DFT results

RbHf6N7 (P3m1); r2SCAN; volume: 12.8 Å³ per atom
La2Ni2O5 (C2/c); r²SCAN+U; volume: 12.7 Å³ per atom
HfMn26Co27 (Pm-3m); r2SCAN; volume: 11.6 Å³ per atom
La(O2)F (P21/m), no spin; r2SCAN; volume: 13.3 Å³ per atom
Zr5Hg2Tl2C2N2 (P-3m1); r2SCAN; volume: 17.3 Å³ per atom
ordered Sc1.5Al0.5N (P63/mmc); r²SCAN+rVV10; volume: 14.4 Å³ per atom
CsIr(SO4)2 (C2/m); HSE06; volume: 15.4 Å³ per atom
Cu3Si4O10(OH)2 (C2/c); r²SCAN+U+rVV10; volume: 10.8 Å³ per atom